Calculated properties

[r2SCAN meta-GGA] cesium potassium neptunium oxide (CsKNp2O7) (P4/mmm): formation energy per atom = -2.8 eV atom⁻¹
[r2SCAN meta-GGA] holmium cobalt germanide (Ho2CoGe2) (C2/m): elastic tensor component C11 = 175 GPa, elastic tensor component C12 = 66.2 GPa, elastic tensor component C13 = 45.4 GPa, elastic tensor component C22 = 193 GPa, elastic tensor component C23 = 58.0 GPa, elastic tensor component C33 = 187 GPa
[r2SCAN meta-GGA] MoMnGe (I4/mmm): absolute value of the nuclear quadrupole coupling constant of manganese = 31.9 MHz, highest Mn NQR frequency = 8.64 MHz, principal EFG component Vzz at the Ge site = 1.05 ×10²¹ V/m², (Vxx − Vyy)/Vzz at the Ge site = 0.00, absolute value of the nuclear quadrupole coupling constant of germanium = 4.98 MHz, highest Ge NQR frequency = 0.830 MHz
[r2SCAN meta-GGA] CaAu3Sn2 intermetallic (C2/m): real permittivity ε′ at 633 nm = -9.3, imaginary dielectric function ε2(633 nm) = 24
[r2SCAN meta-GGA] zirconium iron germanide (Zr3Fe4Ge4) (Immm): Ge 4p PDOS per atom integrated over occupied states = 3.2, occupied Ge 4p band center relative to the Fermi level = -3.63 eV
[r2SCAN+rVV10] gold indium telluride (AuIn2Te) (Pmn21): spectral position of the reflectivity minimum = 610 nm, reflectance R(λ_dip) = 57 %
[r2SCAN meta-GGA] cadmium beryllium selenide (CdBe2Se3) (Fdd2): Cd 4d PDOS per atom integrated over occupied states = 10, occupied Cd 4d band centre relative to the VBM = -7.92 eV, Se 4p PDOS per atom integrated over occupied states = 4.6, occupied Se 4p band centre relative to the VBM = -2.48 eV
[r2SCAN meta-GGA] L10 CrPt (P4/mmm): Drude plasma frequency = 4.87 eV, rms electron group velocity at EF = 4.87 ×10⁵ m/s, ρ·λ = 10.6 ×10⁻¹⁶ Ω m², lowest plasma frequency ωp = 4.80 eV, maximum plasma frequency = 5.02 eV, ρλ product along the best axis = 10.1 ×10⁻¹⁶ Ω m²